Computed values

Crystal	Case	Method	Remark	Result
antiferrodistortive SrTiO$_3$	F–Al defect pair (F$_{O}$–Al$_{Ti}$), charge +1, spin 1/2, on the O site with 4 Sr and 2 Ti at a mean 2.49 Å, about C1 symmetry, nucleus: O with 1 Al at 1.87 Å, 1 Ti at 2.18 Å and 3 Sr at 2.72 to 2.82 Å, with the most spin, mean of 2 alike	hybrid DFT (HSE06)	some of the distortion may be the host's own	¹⁷O principal hyperfine coupling constant (smallest in magnitude) 29.2 MHz; intermediate-magnitude principal value of the ¹⁷O hyperfine tensor 29.8 MHz; ¹⁷O principal hyperfine coupling constant (largest in magnitude) -189 MHz; core correction A$_{1c}$ to the ¹⁷O Fermi-contact hyperfine coupling 62.6 MHz
adsorbate-free rutile-type GeO$_2$(110)	ordered monolayer of the sulfonic acid C10H5F17O3S (R-SO3H → RSO3* + H*, R = 1H,1H,2H,2H-perfluorodecyl, H* on a surface anion), areal density 3.74 nm⁻², 2-molecule supercell	BEEF-vdW on rev-vdW-DF2 geometries	this kind of calculation missed its lab check; sensitive to the slab's thickness; such changes were mostly too negative	surface-dipole contribution to the work function change on coating (vacuum-level step, no band bending) -0.09 eV